DFT results

Y4Rh3Pd (P4/mmm)
functional: r2SCAN
resistivity ρ at 300 K: 9 μΩ cm

ZrIrRhNi (Pmmm)
functional: PBEsol
resistivity ρ at 300 K: 14 μΩ cm

Ta5W4 (P-3m1)
functional: r2SCAN
resistivity ρ at 300 K: 10 μΩ cm

BaAl2AgGe (I4mm)
functional: PBEsol
resistivity ρ at 300 K: 23 μΩ cm

Cu3Zn (Pmm2)
functional: PBEsol
resistivity ρ at 300 K: 3 μΩ cm

La2AgGa3 (P3m1)
functional: r2SCAN
remark: doubtful
resistivity ρ at 300 K: 86 μΩ cm

potassium (K) (Im-3m)
functional: PBEsol
resistivity ρ at 300 K: 6 μΩ cm
measured: resistivity 7.19 μΩ cm (293 K)

HfNb3Ga2N2 (P3m1)
functional: r2SCAN
resistivity ρ at 300 K: 55 μΩ cm